First-principles data

[DFT-PBE] tetragonal ZrHfN2 (No. 123): D(E) averaged from about 0.2 eV below to about 0.2 eV above E_F = 0.295 states/eV per atom, Fermi-surface average of v_F = 10.68 10⁵ m/s
[DFT-PBE] trigonal Pt2NiCuAl5 (No. 156), (11-20) face, 4.0 Å slab: D(E) averaged from about 0.2 eV below to about 0.2 eV above E_F = 0.529 states/eV per atom
[DFT-PBEsol] body-centered cubic molybdenum, (110) face, 6.7 Å slab: D(E) averaged from about 0.2 eV below to about 0.2 eV above E_F = 1.030 states/eV per atom
[rev-vdW-DF2] rhombohedral MgNSe3 (No. 148), nanosheet, 2-layer-thick film: D(E) averaged from about 0.2 eV below to about 0.2 eV above E_F = 0.193 states/eV per atom
[DFT (LDA)] C49 titanium disilicide: D(E) averaged from about 0.2 eV below to about 0.2 eV above E_F = 0.265 states/eV per atom
[DFT-PBEsol] hexagonal TaPbSe2 (No. 187), (11-20) face, 7.0 Å slab (remark: doubtful): D(E) averaged from about 0.2 eV below to about 0.2 eV above E_F = 0.396 states/eV per atom
[DFT (r2SCAN)] FeCo2Ni2 (C2/m): D(E) averaged from about 0.2 eV below to about 0.2 eV above E_F = 0.887 states/eV per atom, DOS spin polarization near E_F = -70.33 %, largest local spin magnetic moment μ_spin = 2.863 μB
[DFT (LDA)] orthorhombic LaNiSi2 (No. 63), (001) face, 6.1 Å slab: D(E) averaged from about 0.2 eV below to about 0.2 eV above E_F = 0.761 states/eV per atom
[DFT (LDA)] chromium arsenide, (010) slab, thickness of about 7 Å, with substitution of the outermost As by P: D(E) averaged from about 0.2 eV below to about 0.2 eV above E_F = 0.817 states/eV per atom, DOS spin polarization near E_F = 28.88 %, largest local spin magnetic moment μ_spin = 2.495 μB
[DFT-PBE] tetragonal Li2AgSn2 (No. 141), (001) face, 14.9 Å slab: D(E) averaged from about 0.2 eV below to about 0.2 eV above E_F = 0.421 states/eV per atom
[DFT-PBEsol] monoclinic Ti2Mo5 (No. 12), (100) face, 9.8 Å slab: D(E) averaged from about 0.2 eV below to about 0.2 eV above E_F = 0.931 states/eV per atom
[SCC-DFTB (tight binding)] hcp Ag (P63/mmc), (0001) surface, 7.2 Å film: D(E) averaged from about 0.2 eV below to about 0.2 eV above E_F = 0.376 states/eV per atom